Calculated properties

Ba2Sr9Ca in P4/mmm, no. 123
functional: r2SCAN meta-GGA
saturation magnetisation μ_0M_s: 0.034 T
Fermi-level spin polarization: -16 %

Ni4As3SeS4 in R3, no. 146
functional: r2SCAN meta-GGA
saturation magnetisation μ_0M_s: 0.060 T
Fermi-level spin polarization: -32 %